| formula | system | functional | change in total cell magnetization due to one vacancy [Bohr magnetons] |
|---|---|---|---|
| chalcopyrite lithium aluminum ditelluride | V<sub>Al</sub>[0] | r²SCAN+rVV10 | 1 |